Computed values

Q: What does HSE06-D3(BJ) on r2SCAN+rVV10 geometries give for an α-In₂Se₃ homobilayer (both tetrahedrally coordinated sides at the interface) switching from AcBbA BcCaB to AcBbA CaAbC by interlayer sliding (at +2% biaxial strain, sites lettered from the bottom, anions in capitals) (remark: not checked against measurements; a layer's own planes slip at some shifts, so it may keep its form only by symmetry)?
A: The change in the electrostatic potential jump, upper minus lower vacuum is -25.6 mV and the half the magnitude of the change in 2D out-of-plane polarization on switching is 0.113 pC/m.